Calculated properties

formula	space group	functional	remark	energy of mixing from Zr3S4Se2 and Zr3Te4Se2 in the Cm structure [meV/atom]
Zr$_{3}$Te$_{2}$S$_{2}$Se$_{2}$	Cm	rVV10	doubtful: the cell and its end members may not have kept one structure	9.177